In-Ga-O in the amorphous phase (In:Ga at. ratio 1:2), O atom (bonded to 1 In and 2 Ga at 1.85 to 2.10 Å) (the higher in coupling of 2 such), defect-free, melt-quenched sample 8
functional: DFT-r2SCAN
remark: such values missed their lab check; a learned potential made the glass
¹⁷O C_Q: 5.19 MHz
asymmetry ηQ of the quadrupole coupling tensor: 0.39

Ga-Zn-O in the amorphous phase (Ga:Zn at. ratio 1:2), O atom (bonded to 1 Ga and 3 Zn; 3.09 Å from the defect) at an O vacancy (charge 0; the missing O was bonded to 2 Ga and 1 Zn; nearest metals Zn at 1.5 Å, Ga at 1.9 Å, Ga at 2.4 Å, Ga at 2.9 Å and Zn at 3.2 Å)
functional: DFT-r2SCAN
remark: such values missed their lab check; a learned potential made the glass; includes a lasting rearrangement of the glass
¹⁷O C_Q: -2.36 MHz
asymmetry ηQ of the quadrupole coupling tensor: 0.51